First-principles data

Compound & Space group & Method & Atomic volume [Å^3/atom] \\
\hline
Ti2Cr4Ga3C3 & C2/c, No. 15 & r2SCAN & 12.0 \\
Pb3CuGe5O14 & C2/c & r²SCAN+U & 13.8 \\
Au3Sn2Bi3 & Cmcm, No. 63 & r²SCAN+rVV10 & 25.0 \\
Rb3Li2NpCl9 & P-3m1 & r²SCAN+U & 28.2 \\
ZrMn5P3 & P21/m, No. 11 & r2SCAN & 13.2 \\
Zr5Co2Rh & I4/mcm, No. 140 & r2SCAN & 18.4 \\
ScTi2Ga4 & I4/mmm, No. 139 & r2SCAN & 16.8 \\
Tl3Bi2NpS6 & C2/m, No. 12 & r²SCAN+rVV10 & 27.0 \\
TiRhZn2 & Pmmn, No. 59 & r2SCAN & 14.1 \\
Y7Mg & Fm-3m, No. 225 & r2SCAN & 32.0 \\
Sr3Cu4Zn4 & Immm, No. 71 & r2SCAN & 21.3 \\
CaPtBi & Pnma, No. 62 & r2SCAN & 24.0 \\
Cu2AlSe3 & Cc, No. 9 & r2SCAN & 21.2 \\
Bi2MgO4 & P42/mbc, No. 135 & r2SCAN & 16.1 \\
La3Pd7Ga4 & C2/m & r2SCAN & 19.2 \\
Cs4Mg3CdF12 & R-3m, No. 166 & r2SCAN & 16.6 \\